Calculated properties

heavily doped Si (Fd-3m) with Ti substituting for 1.56% of the host atoms (7.7×10²⁰ cm⁻³), periodic array of neutral dopants, at the undoped r2SCAN lattice, no spin-orbit coupling by r2SCAN (remark: not checked against measurements) -> centre of the Ti d level in the conduction band measured from the top of the valence band 1.38 eV, minimum energy E_min of the Ti d-derived band in the CB (vs. VBM) 0.77 eV, upper edge of the Ti d level in the conduction band relative to the VBM 2.09 eV, Ti d-level occupancy (level in the CB) 0.0 %, weight on the Ti site of the Ti d level in the CB 52 %